W4S5Se3 (Pm) by HSE06 → theoretical band gap 0.0 eV
Ba2LaTaO6 (R-3) by r2SCAN+SOC → theoretical band gap 4.2 eV
SnTeS4 (C2/m) by OFR2 → theoretical band gap 0.8 eV
AlSi (P21/m) by HSE06 → theoretical band gap 0.0 eV